Relaxed structures from a DFT study of the reaction O-H* + O-PO(OMe)2* → (O)2PO(OMe)* + MeOH (later ligand exchange; following O-H* + PO(OMe)3 → O-PO(OMe)2* + MeOH; the grafted P is bonded to one O of the surface) on amorphous SiO2 with 4.1 OH per nm²

They can include metastable forms, forms that only their symmetry keeps from distorting, and reference structures, such as a clean host or a free molecule. Many lattices were held, and may come from another functional. Learned potentials proposed many of the starting structures, and made any amorphous part.

A slab (1 C, 13 H, 62 O, 1 P and 29 Si atoms), relaxed in r2SCAN+rVV10 with the first 34 atoms held:
106
Lattice="12.0481 0 0 -0.1842 12.0409 0 0 0 27.5" pbc="T T F"
H 6.495 8.504 6
H 1.397 2.37 6.221
H 5.891 4.253 6.189
H 11.44 11.547 6.236
O 0.269 11.59 6.618
O 0.771 2.226 6.933
O 8.161 3.645 7.092
H 10.634 4.226 7.212
Si 6.606 3.958 7.436
Si 6.571 8.685 7.449
Si 0.771 0.764 7.654
O 7.192 10.182 7.744
H 2.94 4.14 7.884
Si 9.444 3.98 8.027
O 5.941 2.668 8.148
O 7.549 7.546 8.092
O 5.076 8.57 8.086
O 2.237 0.405 8.21
O 6.488 5.182 8.481
O 9.145 0.083 8.704
O 11.695 0.874 8.784
O 9.067 5.368 8.81
O 3.884 10.753 8.875
O 9.703 2.679 8.951
Si 7.654 6.183 8.968
Si 7.948 10.878 9
Si 3.326 0.06 9.346
Si 10.2 1.178 9.301
Si 4.285 9.267 9.312
O 8.806 9.659 9.647
O 2.968 8.441 9.835
O 6.863 11.426 10.101
O 5.329 9.28 10.562
O 2.308 11.819 10.685
Si 3.005 4.293 9.329
O 3.002 5.891 9.452
O 4.473 1.165 9.66
Si 5.363 2.52 9.673
O 4.375 3.749 9.988
O 1.795 3.596 10.156
O 7.312 6.417 10.535
Si 2.856 7.018 10.567
O 6.516 2.643 10.824
O 10.336 1.086 10.903
Si 9.204 9.483 11.216
O 1.415 6.792 11.282
O 10.691 9.993 11.513
O 11.719 3.265 11.558
O 4.143 7.021 11.569
Si 1.287 3.305 11.672
O 8.997 7.964 11.704
Si 7.103 11.485 11.706
O 9.033 3.179 11.776
Si 10.438 2.351 11.922
Si 4.954 8.402 11.909
O 7.926 0.868 12.046
Si 7.595 2.445 12.027
Si 7.648 7.096 11.952
Si 2.016 0.283 12.143
O 8.196 10.376 12.105
O 1.952 1.916 12.217
O 0.342 11.781 12.374
O 6.402 8.001 12.496
O 1.68 4.57 12.648
Si 1.188 6.121 12.744
O 5.859 11.267 12.714
O 3.942 9.245 12.839
Si 11.441 10.572 12.825
O 7.943 6.061 13.163
O 11.708 6.168 13.323
O 2.775 11.625 13.269
O 10.699 1.813 13.41
O 0.249 9.3 13.352
O 7.145 2.782 13.549
O 1.973 7.16 13.729
O 10.412 11.213 13.921
Si 3.371 10.275 13.953
Si 1.194 8.456 14.367
Si 5.946 11.266 14.367
Si 10.302 0.685 14.502
H 8.035 10.504 14.647
Si 8.281 6.527 14.682
O 9.708 7.323 14.657
O 8.718 0.883 14.769
Si 11.18 6.689 14.774
O 6.175 0.742 14.873
Si 7.378 1.819 14.869
O 2.291 9.501 14.892
O 7.13 10.274 14.891
O 4.58 10.646 14.935
H 7.045 8.327 15.233
O 7.146 7.376 15.413
O 0.16 7.764 15.425
O 8.585 5.157 15.548
O 11.166 0.857 15.847
O 11.077 5.377 15.767
O 7.32 2.636 16.24
H 10.965 1.676 16.329
P 9.794 4.786 16.462
H 8.194 2.828 16.626
O 9.924 3.342 16.712
O 9.541 5.663 17.735
H 11.438 5.863 18.586
C 10.435 5.531 18.863
H 10.456 4.493 19.201
H 10.031 6.175 19.64

A slab (1 C, 13 H, 62 O, 1 P and 29 Si atoms), relaxed in r2SCAN+rVV10 with the first 34 atoms held:
106
Lattice="12.0481 0 0 -0.1842 12.0409 0 0 0 27.5" pbc="T T F"
H 6.495 8.504 6
H 1.397 2.37 6.221
H 5.891 4.253 6.189
H 11.44 11.547 6.236
O 0.269 11.59 6.618
O 0.771 2.226 6.933
O 8.161 3.645 7.092
H 10.634 4.226 7.212
Si 6.606 3.958 7.436
Si 6.571 8.685 7.449
Si 0.771 0.764 7.654
O 7.192 10.182 7.744
H 2.94 4.14 7.884
Si 9.444 3.98 8.027
O 5.941 2.668 8.148
O 7.549 7.546 8.092
O 5.076 8.57 8.086
O 2.237 0.405 8.21
O 6.488 5.182 8.481
O 9.145 0.083 8.704
O 11.695 0.874 8.784
O 9.067 5.368 8.81
O 3.884 10.753 8.875
O 9.703 2.679 8.951
Si 7.654 6.183 8.968
Si 7.948 10.878 9
Si 3.326 0.06 9.346
Si 10.2 1.178 9.301
Si 4.285 9.267 9.312
O 8.806 9.659 9.647
O 2.968 8.441 9.835
O 6.863 11.426 10.101
O 5.329 9.28 10.562
O 2.308 11.819 10.685
Si 3.003 4.293 9.33
O 2.991 5.89 9.461
O 4.473 1.165 9.662
Si 5.363 2.521 9.674
O 4.374 3.75 9.987
O 1.794 3.59 10.156
O 7.306 6.425 10.531
Si 2.851 7.02 10.574
O 6.516 2.645 10.826
O 10.339 1.089 10.903
Si 9.207 9.484 11.215
O 1.414 6.797 11.299
O 10.695 9.993 11.509
O 11.72 3.267 11.564
O 4.141 7.023 11.571
Si 1.289 3.305 11.674
O 8.997 7.966 11.703
Si 7.105 11.484 11.706
O 9.034 3.178 11.782
Si 10.44 2.35 11.926
Si 7.646 7.101 11.947
Si 4.954 8.404 11.91
O 7.928 0.867 12.044
Si 7.595 2.444 12.03
Si 2.019 0.284 12.144
O 8.2 10.377 12.105
O 1.955 1.917 12.22
O 0.347 11.779 12.376
O 6.401 8.001 12.501
O 1.69 4.568 12.648
O 5.864 11.265 12.718
Si 1.195 6.118 12.76
O 3.941 9.247 12.839
Si 11.446 10.569 12.822
O 7.943 6.052 13.143
O 0.255 9.295 13.343
O 2.781 11.63 13.269
O 10.704 1.808 13.411
O 11.721 6.145 13.36
O 7.142 2.773 13.552
O 1.978 7.161 13.743
O 10.417 11.206 13.919
Si 3.374 10.279 13.954
Si 1.197 8.461 14.37
Si 5.954 11.256 14.372
Si 10.308 0.678 14.502
H 8.037 10.472 14.638
Si 8.3 6.478 14.666
O 9.71 7.303 14.657
O 8.725 0.877 14.767
Si 11.19 6.69 14.803
O 6.184 0.73 14.884
Si 7.384 1.81 14.871
O 2.291 9.509 14.893
O 7.131 10.254 14.893
O 4.584 10.641 14.937
H 7.035 8.237 15.266
O 7.163 7.29 15.445
O 0.16 7.783 15.432
O 8.629 5.085 15.479
O 11.173 0.846 15.846
O 11.094 5.403 15.832
O 7.34 2.629 16.245
H 10.976 1.659 16.339
P 9.814 4.771 16.467
H 8.23 2.813 16.604
O 9.92 3.327 16.725
O 9.582 5.667 17.73
H 7.512 5.477 17.97
C 8.426 5.389 18.561
H 8.51 4.388 18.989
H 8.437 6.141 19.346

A slab (1 C, 13 H, 62 O, 1 P and 29 Si atoms), relaxed in r2SCAN+rVV10 with the first 34 atoms held:
106
Lattice="12.0481 0 0 -0.1842 12.0409 0 0 0 27.5" pbc="T T F"
H 6.495 8.504 6
H 1.397 2.37 6.221
H 5.891 4.253 6.189
H 11.44 11.547 6.236
O 0.269 11.59 6.618
O 0.771 2.226 6.933
O 8.161 3.645 7.092
H 10.634 4.226 7.212
Si 6.606 3.958 7.436
Si 6.571 8.685 7.449
Si 0.771 0.764 7.654
O 7.192 10.182 7.744
H 2.94 4.14 7.884
Si 9.444 3.98 8.027
O 5.941 2.668 8.148
O 7.549 7.546 8.092
O 5.076 8.57 8.086
O 2.237 0.405 8.21
O 6.488 5.182 8.481
O 9.145 0.083 8.704
O 11.695 0.874 8.784
O 9.067 5.368 8.81
O 3.884 10.753 8.875
O 9.703 2.679 8.951
Si 7.654 6.183 8.968
Si 7.948 10.878 9
Si 3.326 0.06 9.346
Si 10.2 1.178 9.301
Si 4.285 9.267 9.312
O 8.806 9.659 9.647
O 2.968 8.441 9.835
O 6.863 11.426 10.101
O 5.329 9.28 10.562
O 2.308 11.819 10.685
Si 3.009 4.296 9.33
O 3.013 5.894 9.453
O 4.472 1.163 9.659
Si 5.363 2.517 9.668
O 4.377 3.746 9.99
O 1.797 3.609 10.162
O 7.315 6.419 10.535
Si 2.856 7.019 10.569
O 6.527 2.629 10.803
O 10.34 1.089 10.903
Si 9.204 9.483 11.215
O 1.412 6.794 11.279
O 10.686 10.009 11.509
O 11.721 3.27 11.555
O 4.139 7.024 11.575
Si 1.288 3.316 11.676
O 9.003 7.964 11.709
Si 7.105 11.486 11.706
O 9.036 3.181 11.764
Si 10.442 2.355 11.922
Si 4.958 8.402 11.911
O 7.941 0.864 12.05
Si 7.603 2.44 12.006
Si 7.655 7.093 11.953
Si 2.016 0.292 12.143
O 8.184 10.363 12.104
O 1.959 1.927 12.215
O 0.339 11.801 12.384
O 6.404 7.988 12.502
O 1.67 4.583 12.656
Si 1.179 6.136 12.747
O 5.864 11.281 12.72
O 3.953 9.251 12.841
Si 11.418 10.603 12.826
O 7.958 6.045 13.154
O 11.701 6.189 13.334
O 2.784 11.636 13.262
O 10.695 1.828 13.412
O 0.225 9.335 13.365
O 7.119 2.79 13.512
O 1.959 7.191 13.72
O 10.355 11.243 13.89
Si 3.381 10.287 13.95
Si 1.184 8.488 14.363
Si 5.966 11.254 14.373
Si 10.285 0.712 14.515
H 8.041 10.421 14.569
Si 8.306 6.465 14.682
O 9.699 7.309 14.682
O 8.717 0.984 14.825
Si 11.189 6.71 14.793
O 6.206 0.719 14.904
Si 7.342 1.863 14.858
O 2.291 9.522 14.885
O 7.143 10.245 14.877
O 4.59 10.647 14.937
H 7.007 8.19 15.285
O 0.156 7.801 15.429
O 8.649 5.064 15.505
O 7.145 7.243 15.454
O 11.195 0.809 15.832
O 11.115 5.418 15.801
H 7.379 3.688 16.095
O 7.106 2.768 16.16
H 11.02 1.633 16.322
P 9.881 4.664 16.418
O 10.107 3.229 16.536
O 9.523 5.408 17.75
H 11.255 5.275 18.913
C 10.194 5.026 18.973
H 10.063 3.958 19.146
H 9.72 5.605 19.762
